Simulation summary

r2SCAN+rVV10 shifted to the HSE06 gap predicts that CuAt (I4/m) has a calculated excess of the optical onset over the energy gap of 0.10 eV, a direct absorption edge (α = 10 μm⁻¹) of 1.92 eV, an α at 589 nm (direct transitions only) of 13 per μm and an ideal solar cell efficiency for a 0.5 μm thick absorber with direct absorption only of 29.2 %.
r2SCAN shifted to the HSE06 gap gives monoclinic GeIrS (P21/c) a calculated excess of the optical onset over the energy gap of 0.30 eV, a direct absorption edge (α = 10 μm⁻¹) of 2.17 eV, an α at 589 nm (direct transitions only) of 8.4 per μm and an ideal solar cell efficiency for a 0.5 μm thick absorber with direct absorption only of 21.5 %.